{"formula": "trigonal Sc2Cu3Zn", "sg": "P-3m1", "case": "fixed Sc2Ir3Zn cell", "xc": "r²SCAN+SOC", "average DOS within approximately ±0.2 eV of the Fermi level [states/eV per atom]": 0.580}
{"formula": "monoclinic NbWGe2Si2", "sg": "C2/m", "xc": "r²SCAN+D3(BJ)+SOC", "average DOS within approximately ±0.2 eV of the Fermi level [states/eV per atom]": 0.260}